DFT results

r²SCAN gives CaSiO3-walstromite a frequency of the strongest Raman-active phonon of 657 cm⁻¹, an area percentage of the strongest Raman peak of 25, an absolute Raman scattering efficiency of the strongest line of 30 ×10⁻⁹ per cm per sr, a total Raman efficiency S_tot of 120 ×10⁻⁹ per cm per sr and an average electronic permittivity ε_el of 2.80. r²SCAN gives the XPS Bi 4f signal of Bi2Ba2O5 (P2_1/c) (reference: bismuth, in space group 166) a binding energy with respect to the top of the valence band of 157.17 eV, a chemical shift of the core level of 0.17 eV, an initial-state core-level shift of -1.04 eV and a relaxation contribution to the binding energy shift of 1.21 eV. r2SCAN+SOC gives YBa2GeS5 (Cmc2_1) (remark: The undoped crystal's own electrons and holes change the coefficient by 10 μV/K or more up to 10²¹ per cm³ at 300 K, up to 10²¹ at 600 K and up to 10²¹ at 900 K, and the second set's often at heavier doping and lower temperature too. Those values, of which some even have their sign reversed, hang on the overlap, and on giving electrons and holes the same relaxation time. r2SCAN can close a real gap. HSE06 gives these bands no gap) a σ_cc/τ at zero doping and T = 300 K of 0.50 ×10¹⁸ per Ω m s, a σ_cc/τ at zero doping and T = 600 K of 0.50 ×10¹⁸ per Ω m s and a σ_cc/τ at zero doping and T = 900 K of 0.51 ×10¹⁸ per Ω m s. r²SCAN predicts that K2NiF4-type MgK2F4 has an electron polaron coupling constant α of 4.57, a polaronic binding energy of a conduction electron of 218 meV, a conduction-band polaron mass of 1.8 m₀, a Fröhlich coupling constant α for holes of 13.6 and a mean longitudinal optical phonon energy of 45 meV. r²SCAN predicts that K2PbO3 (P63/mcm) (at 600 K) has a percentage ratio of third-order to harmonic forces under classical thermal sampling of 29, a percentage contribution of four-phonon processes to the scattering of heat-carrying phonons of 14 and a percentage contribution of tunneling to thermal conductivity of 21. r2SCAN+U gives NiP2O6 (C2/c) (calculated at 600 K) a κ_ph of 4.0 W m-1 K-1, a lattice thermal conductivity without isotope scattering of 4.0 W m-1 K-1, a lattice thermal conductivity at a grain size of 100 nm of 3.5 W m-1 K-1, a phononic thermal diffusivity of 1.3 mm²/s, a C_V of 3.16 MJ/(m³ K) and a specific-heat-weighted anharmonic phonon linewidth in percent of frequency of 3.2. r2SCAN+SOC predicts that holes in Cu2MgSiS4 (Pmn21) has a S (300 K, doping 1e+18 cm⁻³) of 560 μV/K, a S (300 K, doping 1e+19 cm⁻³) of 364 μV/K, a S (300 K, doping 1e+20 cm⁻³) of 185 μV/K and a S (300 K, doping 1e+21 cm⁻³) of 74 μV/K. r2SCAN+SOC predicts that holes in Na2HPO3 (P2_1/c) (remark: The holes are so heavy that they may hop rather than move in bands, which the calculation assumes) has a maximum PF/τ at 300 K of 4.5 ×10¹⁰ W/(m K² s), a maximum PF/τ at 600 K of 5.1 ×10¹⁰ W/(m K² s) and a maximum PF/τ at 900 K of 5.0 ×10¹⁰ W/(m K² s).